DFT results

- trigonal Bi₄As₂Se₃ (P-3m1, #164): PET-MAD-S 1.6+D3(BJ) (machine-learned potential) enthalpy of formation -0.2 eV per atom
- tetragonal MoNi₃Zn₂ (P4/mmm, #123): HSE06 hybrid DFT (remark: without LO-TO splitting) top zone-centre optical mode 256 cm-1
- monoclinic CsLiCuAgBr₄ (C2, #5): HSE06 hybrid DFT enthalpy of formation -1.2 eV per atom
- Mn5Hg3S8 (P3m1): WC (remark: not the ground state) magnetic moment per atom 1.6 μB per atom
- tetragonal AgHg₂AlS₄ (I-42m, #121): SOGGA11-X average volume per atom 24 Å³ per atom
- orthorhombic Al₃PAs₂ (Imm2, #44), +3% biaxial strain in the (001) plane, other dimensions held: rSCAN computed lowest direct bandgap 2.031 eV
- trigonal Ni₂Ga₂Pb (P-3m1, #164): DFT-LDA density of states N(E) averaged over approximately EF ± 0.2 eV 0.271 states/eV per atom
- triclinic H₂ScBr₅ (P1, #1): rVV10 enthalpy of formation -1.2 eV per atom
- orthorhombic Mo₂RhCo (Pmmm, #47): GGA-PBEsol transverse acoustic velocity vT in polycrystalline form 3.523 km/s, Debye temperature (elastic) 492.7 K
- rhombohedral BaCaAsBr (R-3m, #166): GGA-PBEsol (remark: doubtful: two programs disagree under PBEsol) hole eff. mass (directional harmonic avg.) 4.482 m_0
- wurtzite beryllium telluride, -0.75% biaxial strain in the (11-20) plane: GGA-PBEsol average volume per atom 22 Å³ per atom
- Au3In (Pmm2): r2SCAN meta-GGA theoretical density 15.66 g cm⁻³, average nearest-neighbor distance 2.870 Å, cell length a 3.462 Å, b lattice parameter 4.525 Å, c lattice constant 4.777 Å, average of the 12 shortest interatomic distances from the In site 3.010 Å
- SrLaPt2Ge6 (Amm2): GGA-PBEsol average volume per atom 20 Å³ per atom
- monoclinic MgCu₂SiSeTe₃ (Cm, #8), +2.25% biaxial strain in the (001) plane, other dimensions held: GGA-PBEsol (remark: without LO-TO splitting) top zone-centre optical mode 347 cm-1
- monoclinic CdZn₃Se₂Te₂ (Pm, #6): HSE06 hybrid DFT cell length a 7.384 Å, b lattice parameter 4.266 Å, c lattice constant 7.411 Å, theoretical density 5.450 g cm⁻³, average nearest-neighbor distance 2.538 Å, interaxial angle β in the conventional cell 109.6 deg
- tetragonal magnesium sulphate (MgSO₄) (I-4, #82), +1% uniaxial strain along [001], other dimensions held: HSE06 hybrid DFT average nearest-neighbor distance 1.536 Å, distance from oxygen to the closest atom in its first coordination shell 1.458 Å, maximum first-shell O–neighbour separation r_max 1.458 Å
- trigonal ScIn₂N₃ (P-3m1, #164): TASK effective mass of electrons 0.19 m_0
- orthorhombic LaGaO3 (Pnma): HISS computed energy band gap 6.5 eV [observed: band gap 4.4 eV (orthorhombic perovskite)]
- perovskite KMgF3 (Pm-3m), +1.12% shear strain between [001] and [110]: HSEsol computed energy band gap 9.5 eV
- rhombohedral ZnSc₂HfO₆ (R-3, #148): r2SCAN meta-GGA min. optical phonon freq. at Γ (imag. as negative) 125.4 cm-1, mean electronic dielectric constant ε∞ 4.159, long-wavelength index of refraction (isotropic average) 2.039, optical birefringence (extraordinary minus ordinary) -0.265
- orthorhombic RaMg₂Se₃ (Immm, #71): revM06 computed energy band gap 4.1 eV
- tetragonal CuZn₂WAs₄ (I-42m, #121): MACE-MPA-0 (machine-learned potential) Voigt–Reuss–Hill shear modulus 12.51 GPa, VRH Young's modulus 35.31 GPa, elastic stiffness coefficient c11 84.10 GPa, elastic stiffness coefficient c12 63.13 GPa, elastic stiffness coefficient c13 57.77 GPa, elastic stiffness coefficient c33 74.27 GPa
- orthorhombic Zr₂NbSb (Ama2, #40): GGA-PBEsol average volume per atom 20 Å³ per atom
- monoclinic Cu₂CdSiSeTe₃ (Cm, #8): r²SCAN+SOC (remark: doubtful: it includes the strain energy of another functional's geometry) enthalpy of formation -0.3 eV per atom